Sc5As3 in P63/mcm, neutral As interstitial, 32-atom cell
functional: MS1
N(E) within ~0.4 eV of E_F: 0.694 states/eV per atom

In2Ga2P3Sb in P1, no. 1
functional: DFT-r2SCAN
a-axis lattice constant: 4.109 angstrom
unit-cell parameter b: 7.171 angstrom
c lattice constant: 7.178 angstrom

AgPtCuAl5 in Cmcm, no. 63
functional: DFT-r2SCAN
N(E) within ~0.4 eV of E_F: 0.348 states/eV per atom
mixing enthalpy with respect to Cmmm Ag2CuAl5 and Cmmm Pt2CuAl5: 6.169 meV per atom

Cs4RbCuO2Se in P4/mmm, no. 123, N incorporated on the O sublattice (NO), 1 in 8
functional: DFT-PBEsol
computed HOMO-LUMO gap: 0.000 eV